cubic vanadium (V) (Im-3m), in tension along [100], other stresses relaxed
functional: r2SCAN
lowest phonon frequency (over a small supercell's wavevectors without the translations, negative if imaginary, at 5% tensile strain): 2.38 THz

zincblende Si0.5Ge0.5 (F-43m), Fe substituting for Si (Fe_Si), an ordered alloy, charge -1, spin 5/2, about Td symmetry, nucleus: Fe with 4 Ge at 2.43 Å, part of the defect and with the most spin
functional: PBEsol on HSE06 geometries
remark: the ground state is unsure
net spin on the atom (in its Voronoi cell): 3.481 electrons

gas-phase oxidative addition TaHCp2 + HF → TaH2Cp2F
functional: ωB97M-V//ωB97X-D3(BJ)
remark: this method missed its lab check on activation energies; strong spin-orbit coupling is left out
activation enthalpy at 298 K (from separated reactants, singlet path): -16.3 kJ/mol

tetragonal strontium titanate (I4/mcm), Tc substituting for Ti (Tc_Ti), charge -1, spin 1, about C2h symmetry, nucleus: Tc with 6 O at 1.98 to 2.02 Å, part of the defect and with the most spin
functional: HSE06
remark: transition-metal guests' couplings missed their lab check; some of the distortion may be the host's own; the orbital term is left out, and may be large
isotropic ⁹⁹Tc hyperfine coupling a: -383 MHz
axial ⁹⁹Tc hyperfine coupling b (A∥ = a + 2b): 43.7 MHz